Simulation summary

pair of neutral Sc and Kr atoms in vacuum, ΔE = E_pair − ΣE_atom, lowest electronic state identified; scalar-relativistic CCSD(T) (remark: not checked against measurements); interatomic potential at 2.6 Å 0.621 eV; interatomic potential at 2.8 Å 0.390 eV; interatomic potential at 3 Å 0.256 eV; interatomic potential at 3.25 Å 0.150 eV; interatomic potential at 3.5 Å 0.082 eV
pair of neutral K and Xe atoms in vacuum, ΔE = E_pair − ΣE_atom, lowest electronic state identified; scalar-relativistic LDA (remark: not checked against measurements); interatomic potential at 2 Å 7.756 eV; interatomic potential at 2.2 Å 4.061 eV; interatomic potential at 2.4 Å 2.064 eV; interatomic potential at 2.6 Å 1.012 eV; interatomic potential at 2.8 Å 0.472 eV; interatomic potential at 3 Å 0.201 eV
pair of neutral B and Ca atoms in vacuum, ΔE = E_pair − ΣE_atom, lowest electronic state identified; scalar-relativistic r²SCAN (remark: not checked against measurements); interatomic potential at 0.8 Å 68.18 eV; interatomic potential at 0.9 Å 41.42 eV; interatomic potential at 1 Å 25.57 eV; interatomic potential at 1.1 Å 16.27 eV; interatomic potential at 1.2 Å 10.75 eV; interatomic potential at 1.3 Å 7.300 eV
pair of neutral B and Ar atoms in vacuum, ΔE = E_pair − ΣE_atom, lowest electronic state identified; scalar-relativistic MP2 (remark: not checked against measurements); interatomic potential at 1.3 Å 7.966 eV; interatomic potential at 1.4 Å 5.489 eV; interatomic potential at 1.5 Å 3.923 eV; interatomic potential at 1.6 Å 2.899 eV; interatomic potential at 1.8 Å 1.689 eV; interatomic potential at 2 Å 1.005 eV
pair of neutral Kr and Pt atoms in vacuum, ΔE = E_pair − ΣE_atom, lowest electronic state identified; scalar-relativistic ωB97M-V (remark: not checked against measurements); interatomic potential at 0.35 Å 9567.4 eV; interatomic potential at 0.4 Å 6591.1 eV; interatomic potential at 0.45 Å 4646.4 eV; interatomic potential at 0.5 Å 3302.2 eV; interatomic potential at 0.6 Å 1749.7 eV; interatomic potential at 0.7 Å 1005.9 eV
pair of neutral V and Cs atoms in vacuum, ΔE = E_pair − ΣE_atom, lowest electronic state identified; scalar-relativistic CCSD(T) (remark: not checked against measurements); interatomic potential at 0.9 Å 272.0 eV; interatomic potential at 1 Å 180.2 eV; interatomic potential at 1.1 Å 118.7 eV; interatomic potential at 1.2 Å 80.21 eV; interatomic potential at 1.3 Å 54.46 eV; interatomic potential at 1.4 Å 36.85 eV
pair of neutral Cr and Tl atoms in vacuum, ΔE = E_pair − ΣE_atom, lowest electronic state identified; scalar-relativistic PBE0 (remark: not checked against measurements); interatomic potential at 0.3 Å 10726.8 eV; interatomic potential at 0.35 Å 7131.2 eV; interatomic potential at 0.4 Å 4859.3 eV; interatomic potential at 0.45 Å 3428.5 eV; interatomic potential at 0.5 Å 2489.3 eV; interatomic potential at 0.6 Å 1366.7 eV
pair of neutral Ru and Hg atoms in vacuum, ΔE = E_pair − ΣE_atom, lowest electronic state identified; scalar-relativistic LDA (remark: not checked against measurements); interatomic potential at 0.9 Å 441.5 eV; interatomic potential at 1 Å 273.5 eV; interatomic potential at 1.1 Å 174.0 eV; interatomic potential at 1.2 Å 112.7 eV; interatomic potential at 1.3 Å 73.37 eV; interatomic potential at 1.4 Å 47.80 eV
pair of neutral Ge and Ag atoms in vacuum, ΔE = E_pair − ΣE_atom, lowest electronic state identified; scalar-relativistic Hartree-Fock (remark: not checked against measurements); interatomic potential at 1.3 Å 42.14 eV; interatomic potential at 1.4 Å 26.76 eV; interatomic potential at 1.5 Å 17.08 eV; interatomic potential at 1.6 Å 10.88 eV; interatomic potential at 1.8 Å 4.223 eV; interatomic potential at 2 Å 1.325 eV
pair of neutral Al and Br atoms in vacuum, ΔE = E_pair − ΣE_atom, lowest electronic state identified; scalar-relativistic ωB97M-V (remark: not checked against measurements); interatomic potential at 1.1 Å 56.89 eV; interatomic potential at 1.2 Å 37.95 eV; interatomic potential at 1.3 Å 24.36 eV; interatomic potential at 1.4 Å 14.70 eV; interatomic potential at 1.5 Å 7.963 eV; interatomic potential at 1.6 Å 3.350 eV
an isolated pair of neutral Be and Cd atoms, lowest electronic state found, relative to the separate atoms; scalar-relativistic PBE0 (remark: not checked against measurements); interatomic potential at 1.5 Å 6.512 eV; interatomic potential at 1.6 Å 4.721 eV; interatomic potential at 1.8 Å 2.463 eV; interatomic potential at 2 Å 1.152 eV; interatomic potential at 2.2 Å 0.464 eV; interatomic potential at 2.4 Å 0.118 eV
pair of neutral Ga and Ba atoms in vacuum, ΔE = E_pair − ΣE_atom, lowest electronic state identified; scalar-relativistic CCSD(T) (remark: not checked against measurements); interatomic potential at 0.4 Å 4808.7 eV; interatomic potential at 0.45 Å 3375.3 eV; interatomic potential at 0.5 Å 2438.6 eV; interatomic potential at 0.6 Å 1371.9 eV; interatomic potential at 0.7 Å 817.1 eV; interatomic potential at 0.8 Å 493.4 eV
pair of neutral K and Ca atoms in vacuum, ΔE = E_pair − ΣE_atom, lowest electronic state identified; scalar-relativistic ωB97M-V (remark: not checked against measurements); interatomic potential at 1.8 Å 8.128 eV; interatomic potential at 2 Å 4.874 eV; interatomic potential at 2.2 Å 3.192 eV; interatomic potential at 2.4 Å 2.260 eV; interatomic potential at 2.6 Å 1.674 eV; interatomic potential at 2.8 Å 1.158 eV
pair of neutral Rh and Lu atoms in vacuum, ΔE = E_pair − ΣE_atom, lowest electronic state identified; scalar-relativistic CCSD(T) (remark: not checked against measurements); interatomic potential at 0.5 Å 3542.0 eV; interatomic potential at 1.8 Å -2.274 eV; interatomic potential at 2 Å -4.517 eV
pair of neutral Ca and Lu atoms in vacuum, ΔE = E_pair − ΣE_atom, lowest electronic state identified; scalar-relativistic PBE0 (remark: not checked against measurements); interatomic potential at 1.3 Å 42.00 eV; interatomic potential at 1.4 Å 28.91 eV; interatomic potential at 1.5 Å 20.07 eV; interatomic potential at 1.6 Å 14.08 eV; interatomic potential at 1.8 Å 7.189 eV; interatomic potential at 2 Å 3.759 eV
pair of neutral In and Hg atoms in vacuum, ΔE = E_pair − ΣE_atom, lowest electronic state identified; scalar-relativistic CCSD(T) (remark: not checked against measurements); interatomic potential at 2.6 Å 0.090 eV; interatomic potential at 2.8 Å -0.105 eV
an isolated pair of neutral Ca and Se atoms, lowest electronic state found, relative to the separate atoms; scalar-relativistic PBE0 (remark: not checked against measurements); interatomic potential at 0.25 Å 7491.3 eV; interatomic potential at 0.3 Å 4870.6 eV; interatomic potential at 0.35 Å 3354.0 eV; interatomic potential at 0.4 Å 2411.8 eV; interatomic potential at 0.45 Å 1727.6 eV; interatomic potential at 0.5 Å 1240.4 eV
pair of neutral Be and Br atoms in vacuum, ΔE = E_pair − ΣE_atom, lowest electronic state identified; scalar-relativistic LDA (remark: not checked against measurements); interatomic potential at 0.1 Å 9745.9 eV; interatomic potential at 0.125 Å 6751.6 eV; interatomic potential at 0.15 Å 4879.5 eV; interatomic potential at 0.2 Å 2785.8 eV; interatomic potential at 0.25 Å 1752.4 eV; interatomic potential at 0.3 Å 1191.0 eV
pair of neutral Na and P atoms in vacuum, ΔE = E_pair − ΣE_atom, lowest electronic state identified; scalar-relativistic ωB97M-V (remark: not checked against measurements); interatomic potential at 0.1 Å 12197.3 eV; interatomic potential at 0.125 Å 8565.1 eV; interatomic potential at 0.15 Å 6323.0 eV; interatomic potential at 0.2 Å 3741.9 eV; interatomic potential at 0.25 Å 2358.5 eV; interatomic potential at 0.3 Å 1564.7 eV
pair of neutral Ar and Pb atoms in vacuum, ΔE = E_pair − ΣE_atom, lowest electronic state identified; scalar-relativistic MP2 (remark: not checked against measurements; lacks spin-orbit coupling, which matters here); interatomic potential at 1 Å 182.6 eV; interatomic potential at 1.1 Å 123.6 eV; interatomic potential at 1.2 Å 84.87 eV; interatomic potential at 1.3 Å 58.72 eV; interatomic potential at 1.4 Å 40.76 eV; interatomic potential at 1.5 Å 28.32 eV
pair of neutral Kr and Ta atoms in vacuum, ΔE = E_pair − ΣE_atom, lowest electronic state identified; scalar-relativistic Hartree-Fock (remark: not checked against measurements); interatomic potential at 0.35 Å 8960.8 eV; interatomic potential at 0.4 Å 6125.0 eV; interatomic potential at 0.45 Å 4323.0 eV; interatomic potential at 0.5 Å 3104.4 eV; interatomic potential at 0.6 Å 1625.6 eV; interatomic potential at 0.7 Å 913.2 eV
pair of neutral Cl and Hg atoms in vacuum, ΔE = E_pair − ΣE_atom, lowest electronic state identified; scalar-relativistic CCSD(T) (remark: not checked against measurements); interatomic potential at 0.45 Å 2641.1 eV; interatomic potential at 0.5 Å 1919.6 eV; interatomic potential at 0.6 Å 1084.8 eV; interatomic potential at 0.7 Å 646.8 eV; interatomic potential at 0.8 Å 389.3 eV; interatomic potential at 0.9 Å 238.6 eV
an isolated pair of neutral Fe and Cs atoms, lowest electronic state found, relative to the separate atoms; scalar-relativistic MP2 (remark: not checked against measurements); interatomic potential at 0.4 Å 4162.8 eV; interatomic potential at 0.45 Å 2973.5 eV; interatomic potential at 0.5 Å 2122.8 eV; interatomic potential at 0.6 Å 1145.6 eV; interatomic potential at 0.7 Å 672.2 eV; interatomic potential at 0.8 Å 413.6 eV
pair of neutral He and Kr atoms in vacuum, ΔE = E_pair − ΣE_atom, lowest electronic state identified; scalar-relativistic LDA (remark: the same calculation in r2SCAN missed its lab check on noble gases' repulsion below 80 eV); interatomic potential at 0.07 Å 8677.3 eV; interatomic potential at 0.1 Å 5086.2 eV; interatomic potential at 0.125 Å 3541.0 eV; interatomic potential at 0.15 Å 2572.1 eV; interatomic potential at 0.2 Å 1476.3 eV; interatomic potential at 0.25 Å 927.1 eV